Calculated properties

Within PBE, a neutral vacancy on the gallium sublattice (site 1 of 2) in rhombohedral AlGa2ScO6 (space group R3, #146) (40-site supercell) is found to have an average displacement of first-nearest-neighbor atoms away from the defect site of 0.187 Å and a maximum host-atom displacement of 0.266 Å.